Computed values

Formula & Symmetry & Case & Method & Remark & Result \\
\hline
dinickel silicide & Pnma, #62 & W atom occupying a Si lattice site, chemical potentials bounded by the elemental phases or spontaneous vacancy formation, competing compounds not considered & RPBE on r2SCAN geometries & not checked against measurements & solution energy (Ni-rich, W from bulk W) 1.20 eV; solution energy (Si-rich, W from bulk W) 2.75 eV \\
divanadium nitride & P3̄1m, #162 & Ir atom occupying a N lattice site, most stable of the symmetry-inequivalent sites & PBEsol on r2SCAN geometries & not checked against measurements & solution energy (against bulk Ir and N2) 6.72 eV \\
extra Y atom in OSG (SiCOH) in which one quarter of the bridges are CH₂ & - & charge q = +1, EF − E_VBM = Eg/2, mean of the per-cell minimum-energy sites & PBEsol on r2SCAN geometries & not checked against measurements; the glass is a bond-switching model & solution energy (against bulk Y) -0.20 eV; solution energy (against a free Y atom) -4.81 eV \\
WC & P-6m2 & interstitial P, most stable site, P takes a site of C and pushes that atom out, P next to 6 W and 9 C, host C displaced off the lattice sites, P taken from PH3 with release of H2 & r²SCAN & not checked against measurements; the small cell strains the interstitial, raising its energy & solution energy (without zero-point energy) 6.03 eV; solution energy (with zero-point energy) 5.88 eV \\
molybdenum hemicarbide & Pbcn, #60 & Ag atom occupying a Mo lattice site & PBEsol on r2SCAN geometries & not checked against measurements & solution energy (against bulk Ag and bulk Mo) 2.87 eV \\
Ni3Si & Pm-3m & Re on Ni's site & PBEsol on r2SCAN geometries & not checked against measurements & solution energy (against bulk Re and bulk Ni) 1.71 eV \\
rhodium monosilicide & Pnma, #62 & Cl interstitial, lowest-energy site, Cl referenced to gas-phase Cl₂ & r2SCAN+rVV10 on rescaled r2SCAN geometries & not checked against measurements & solution energy (without zero-point energy) 4.88 eV; solution energy (with zero-point energy from r2SCAN) 4.91 eV \\
wolfram & Pm3̄n, #223 & Br interstitial, Br absorbed from Br₂ gas into its preferred site, coordinated to 5 W & PBEsol on rescaled r2SCAN geometries & not checked against measurements & solution energy (without zero-point energy) 8.42 eV; solution energy (with zero-point energy from r2SCAN) 8.47 eV \\
niobium trialuminide & I4/mmm, #139 & Au atom occupying a Nb lattice site, chemical potentials bounded by the elemental phases or spontaneous vacancy formation, competing compounds not considered & r²SCAN & not checked against measurements & solution energy (Nb-rich, Au from bulk Au) 2.22 eV; solution energy (Al-rich, Au from bulk Au) 0.29 eV \\
additional lanthanum atom in the amorphous TiN matrix & - & relaxed from the largest voids, site-averaged & RPBE on r2SCAN geometries & not checked against measurements; a learned potential made the glass; an estimate, as the glass settled further at some sites & solution energy (against bulk La) 0.81 eV \\
additional germanium atom in the amorphous Si₄O₅N₂ matrix & - & charge q = +2, EF − E_VBM = Eg/2, mean of the per-cell minimum-energy sites & DD-PBE0 on r2SCAN geometries & not checked against measurements; a learned potential made the glass & solution energy (against a free Ge atom) -1.35 eV \\
tantalum heminitride & P3̄1m, #162 & V_N–Br complex, energetically preferred N site, Br adjacent to 6 Ta and 3 N, includes forming the vacancy, Br₂ gas as the bromine source, removed atom going to pure nitrogen & PBEsol on rescaled r2SCAN geometries & not checked against measurements & solution energy (without zero-point energy) 8.37 eV; solution energy (with zero-point energy from r2SCAN) 8.41 eV \\
CNTi₂ & I4₁/amd, #141 & vanadium atom occupying a Ti lattice site, atomically ordered alloy & r²SCAN & not checked against measurements & solution energy (against bulk V and bulk Ti) 1.33 eV \\
columbium & Im3̄m, #229 & vacancy-trapped boron, B coordinated by 11 Nb, vacancy formation energy included, relative to α-rhombohedral boron & r2SCAN+rVV10 on rescaled r2SCAN geometries & not checked against measurements & solution energy (without zero-point energy) 1.40 eV \\
ScAl & Pm-3m & Mn on Al's site & PBEsol on r2SCAN geometries & not checked against measurements & solution energy (against bulk Mn and bulk Al) 0.83 eV \\
AlOs & Pm3̄m, #221 & Pd atom occupying an Os lattice site & r²SCAN & not checked against measurements & solution energy (against bulk Pd and bulk Os) -1.17 eV \\
CuAl2 & I4/mcm & Ca on Al's site, rich limits set by the pure elements or spontaneous vacancies, ignoring other compounds & PBEsol on r2SCAN geometries & not checked against measurements & solution energy (Cu-rich, Ca from bulk Ca) -0.03 eV; solution energy (Al-rich, Ca from bulk Ca) 0.24 eV \\
MoSi2 & I4/mmm & interstitial Rh & PBEsol on r2SCAN geometries & not checked against measurements; may not be converged with the cell's size & solution energy (against bulk Rh) 3.82 eV \\
ruthenium monoaluminide & Pm3̄m, #221 & Y atom occupying an Al lattice site, chemical potentials bounded by the elemental phases or spontaneous vacancy formation, competing compounds not considered & r²SCAN & not checked against measurements & solution energy (Ru-rich, Y from bulk Y) 0.61 eV; solution energy (Al-rich, Y from bulk Y) 2.04 eV \\
RuTi & Pm-3m & La on Ti's site, rich limits set by the pure elements or spontaneous vacancies, ignoring other compounds & PBEsol on r2SCAN geometries & not checked against measurements & solution energy (Ru-rich, La from bulk La) 2.13 eV; solution energy (Ti-rich, La from bulk La) 3.64 eV \\
molybdenum mononitride & Pnma, #62 & V_Mo–Br complex, Br in V_Mo (5 Mo, 6 N nearby), displaced host N, solution energy with vacancy formation, Br from HBr, H₂ released, μ_Mo = elemental Mo & r2SCAN+rVV10 on rescaled r2SCAN geometries & not checked against measurements; the defect's cell may have distorted, which slightly raises its energy; the small cell strains the trapped impurity, raising its energy & solution energy (without zero-point energy) 7.03 eV; solution energy (with zero-point energy from r2SCAN) 7.05 eV \\
iridium monosilicide & Pnma, #62 & Mg atom occupying a Si lattice site & PBEsol on r2SCAN geometries & not checked against measurements & solution energy (against bulk Mg and bulk Si) 1.68 eV \\
a-GeS₂ & - & one CH4 molecule, most stable site in a single supercell, center 3.13 Å from the nearest unperturbed host atom, shortest guest–host distance d(H–S) = 2.91 Å & PBE0-D3(BJ) on r2SCAN+rVV10 geometries & not checked against measurements; a learned potential made the glass & solution energy (from the free gas, negative if bound) -0.24 eV \\
TaC & Fm-3m & In on C's site, rich limits set by the pure elements or spontaneous vacancies, ignoring other compounds & RPBE on r2SCAN geometries & not checked against measurements & solution energy (Ta-rich, In from bulk In) 7.99 eV; solution energy (C-rich, In from bulk In) 8.41 eV \\
Si-rich a-SiN:H with 13 at.% H (Si₅₂N₅₆H₁₆ model) & - & one NH3 molecule, most stable site in a single supercell, center 1.93 Å from the nearest unperturbed host atom, shortest guest–host distance d(N–H) = 1.88 Å & rev-vdW-DF2 on r2SCAN+rVV10 geometries & not checked against measurements; the glass is a bond-switching model; for the intact gas, which may also react with the glass & solution energy (from the free gas, negative if bound) -0.56 eV \\
atomic Ag incorporated interstitially in a-C:H ([H] = 36 at.%) & - & q = 0, ensemble mean over amorphous models, lowest-energy site in each & r²SCAN & not checked against measurements; the glass is a bond-switching model; charge or spin leaves the guest in some cells & solution energy (against bulk Ag) 2.10 eV; solution energy (against a free Ag atom) -0.78 eV \\
interstitial Au atom in fluorinated silicate glass (SiOF) containing 7% F & - & charge q = +1, EF − E_VBM = Eg/2, mean of the per-cell minimum-energy sites & DD-PBE0 on r2SCAN geometries & not checked against measurements; the glass is a bond-switching model & solution energy (against a free Au atom) -0.52 eV \\
an extra Ag atom in hydrogenated amorphous silicon carbonitride (SiCN:H) with 21% H & - & charge 0, mean over cells' lowest sites & PBEsol on r2SCAN geometries & not checked against measurements; the glass is a bond-switching model; charge or spin leaves the guest in some cells; the guest binds to a flaw of the glass in some cells; the glass settled further in some cells & solution energy (against bulk Ag) 1.51 eV; solution energy (against a free Ag atom) -1.58 eV \\
TiB2 & P6/mmm & Os on Ti's site, rich limits set by the pure elements or spontaneous vacancies, ignoring other compounds & RPBE on r2SCAN geometries & not checked against measurements; may not be converged with the cell's size & solution energy (Ti-rich, Os from bulk Os) 4.30 eV; solution energy (B-rich, Os from bulk Os) 1.19 eV \\
Ru2Al3 & I4/mmm & Os on Ru's site, rich limits set by the pure elements or spontaneous vacancies, ignoring other compounds & optB86b-vdW on r2SCAN geometries & not checked against measurements & solution energy (Ru-rich, Os from bulk Os) 0.50 eV; solution energy (Al-rich, Os from bulk Os) -1.17 eV \\
molybdenum & Im3̄m, #229 & substitutional Cd & r²SCAN & not checked against measurements & solution energy (against bulk Cd) 1.67 eV \\
AlMo₃ & Pm3̄n, #223 & K atom occupying an Al lattice site, chemical potentials bounded by the elemental phases or spontaneous vacancy formation, competing compounds not considered & PBEsol on r2SCAN geometries & not checked against measurements & solution energy (Mo-rich, K from bulk K) 7.29 eV; solution energy (Al-rich, K from bulk K) 8.25 eV \\